First-principles data

| formula | symmetry | system | functional | remark | specific surface energy [J/m^2] |
|---|---|---|---|---|---|
| Ni3PtCo3 (0001) | P63/m | thickness t = 8.2 Å | MACE-MPA-0 (machine-learned potential) | - | 2.0 |
| Au4PtY5 (101) | P4/mmm | thickness t = 10.4 Å | PET-OMat-S (machine-learned potential) | - | 1.0 |
| Zn2NiCo (110) | Fm-3m | thickness t = 8.0 Å | PET-OMat-S (machine-learned potential) | - | 1.6 |
| InAg8 (100) | I4/mmm | thickness t = 4.3 Å | PBEsol | - | 1.2 |
| Zn2Rh4Sr3 (110) | C2/m | thickness t = 8.0 Å | rev-vdW-DF2 | doubtful: it includes the strain energy of another functional's geometry | 1.1 |
| Rh4MgGe6 (001) | I-42m | thickness t = 13.6 Å | optPBE-vdW | doubtful: it includes the strain energy of another functional's geometry | 1.2 |
| In2Ga2S5Se | C2 | (100) surface, 13.9 Å film | LDA | doubtful: it includes the strain energy of another functional's geometry | 0.4 |
| Pd3InSn2 | Cmcm | (110) surface, 12.2 Å film | HISS | doubtful: it includes the strain energy of another functional's geometry | 1.1 |